Simulation summary

alpha-quartz SiO2 (space group P3221) was studied in SCAN+rVV10, where its total energy with respect to the C2221 structure equals -18.41 meV atom⁻¹.